Computed values

## Ti5Si3 [#193], S diffusing interstitially, highest-energy transition state of 3D migration, S with 2 Si and 5 Ti neighbors, host Si off-site
DFT (r2SCAN) results
d_min(S-Si): 2.06 Å
d_min(S-Ti): 2.20 Å
distance from S to the nearest ideal Si lattice site (vacant): 1.07 Å
site-to-site distance d for the S jump: 2.06 Å